Simulation summary

orthorhombic TiCuZnIn (Pmmm) was studied in r²SCAN (remark: metallic, and in good metals electrons carry most of the heat), where its B/G equals 2.17, its longitudinal speed of sound equals 4.81 km s⁻¹, its shear sound velocity equals 2.57 km s⁻¹, its Debye-averaged speed of sound equals 2.87 km s⁻¹, its Debye temperature equals 339 K and its minimum phonon thermal conductivity equals 0.87 W/(m·K). Within r²SCAN, orthorhombic Ca7Tl3N2 (Cmmm) (remark: metallic, and in good metals electrons carry most of the heat) is found to have a B/G of 1.44, a longitudinal speed of sound of 4.18 km s⁻¹, a shear sound velocity of 2.51 km s⁻¹, a Debye-averaged speed of sound of 2.78 km s⁻¹, a Debye temperature of 285 K and a minimum phonon thermal conductivity of 0.61 W/(m·K).